First-principles data

| crystal | symmetry | system | theory | bond length H-Zr (at the defect) [Å] |
|---|---|---|---|---|
| HfZrO4 | Pc | Sc on Hf's site next to interstitial H, polar orthorhombic phase, Hf and Zr in alternate (001) planes, charge -2, C1 symmetry | PBEsol at r2SCAN's lattice | 1.972 |